At the HSE06+D3(BJ) level, monoclinic ThK2I2Br4 in No. 12 (remark: doubtful: the cell and its end members may not have kept one structure) shows a formation energy referenced to the P-31m phases of K2ThI6 and K2ThBr6 of 1.820 meV/atom.